r2SCAN ΔSCF on r2SCAN+rVV10 geometries run on clean (100) surface of silicon with p(2×2) ordering of buckled dimers, surface Si atom (bonded to 3 Si, and to S of the adsorbate; 0.3 Å below the adsorbate-free surface's top heavy atom) beside reacted EtSH (split into C2H5S (on Si) and H (on Si)), adsorption density 0.85 nm⁻² (remark: its lab check passed, but had no case like this; other products may be lower) finished: Si 2p3/2 BE (vs. E_vac of the adsorbate-free surface, one-point calibration to experiment) = 104.86 eV, Si 2p3/2 relative binding energy (substrate line set to zero) = 0.62 eV, initial-state Si 2p3/2 chemical shift referenced to the substrate signal = 0.45 eV, Si 2p3/2 XPS shift due to final-state effects, measured from the substrate's own peak = 0.17 eV